DFT results

When the point defect v<sub>Se</sub><sup>0</sup> (site 5 of 5) in Cd1 Mg1 Se5 Zn3 (#44) (vs. pure elements, 30 atoms/cell) is calculated with r2SCAN, the E<sub>form</sub> is 3.7 eV. We ran WC on a neutral P vacancy (site 4 of 6) in Al7P6As (Cm) (42-atom cell, from the pure elements) (remark: doubtful: it includes the strain energy of another functional's geometry) and found that its E<sub>form</sub> is 4.1 eV. We ran r²SCAN+rVV10 on the point defect v<sub>Se</sub><sup>0</sup> (next to 3 Nb) in Nb1 Se4 W1 (#187) (vs. pure elements, 24 atoms/cell) and found that its E<sub>form</sub> is 2.4 eV. We ran r2SCAN on the point defect Si<sub>Pt</sub><sup>0</sup> in Pt1 Si4 (#125) (silicon-rich, 40 atoms/cell) (remark: doubtful: it includes the strain energy of another functional's geometry) and found that its E<sub>form</sub> is 3.4 eV. When the point defect P<sub>i</sub><sup>0</sup> in Al5 Ga1 P6 (#6) (vs. pure elements, 24 atoms/cell) is calculated with PET-MAD-S 1.6 (machine-learned potential), the E<sub>form</sub> is 3.7 eV. When a neutral Ge-on-Sn antisite in Sn2Si5Ge7 (Imm2) (28-atom cell, from the pure elements) is calculated with PBE (remark: doubtful: it includes the strain energy of another functional's geometry), the E<sub>form</sub> is -0.4 eV. When the point defect v<sub>Si</sub><sup>0</sup> (next to 3 Ge and 1 Si) in ordered Si<sub>0.5</sub>Ge<sub>0.5</sub> (#26) (germanium-rich, 24 atoms/cell) is calculated with PBE, the E<sub>form</sub> is 2.7 eV. We ran PBEsol on a neutral N vacancy in rock-salt HfN (Fm-3m) (32-atom cell, N-rich) (remark: doubtful) and found that its E<sub>form</sub> is 3.4 eV. When the point defect v<sub>W</sub><sup>0</sup> in Nb1 S2 Se2 W1 (#187) (vs. pure elements, 24 atoms/cell) is calculated with r2SCAN (remark: doubtful: it includes the strain energy of another functional's geometry), the E<sub>form</sub> is 6.1 eV. When the point defect v<sub>Pt</sub><sup>0</sup> in 1T-platinum diselenide (platinum-rich, 27 atoms/cell) is calculated with LDA (remark: doubtful: it includes the strain energy of another functional's geometry), the E<sub>form</sub> is 2.3 eV. When the point defect H<sub>i</sub><sup>0</sup> in C1 O6 Si2 (#5) (vs. pure elements, 36 atoms/cell) is calculated with MACE-MPA-0 (machine-learned potential), the E<sub>form</sub> is 0.4 eV. We ran PBE+D3(BJ) on the point defect I<sub>Li</sub><sup>0</sup> in As1 Ga1 I1 Li1 (#160) (vs. pure elements, 28 atoms/cell) (remark: doubtful: it includes the strain energy of another functional's geometry) and found that its E<sub>form</sub> is 1.3 eV.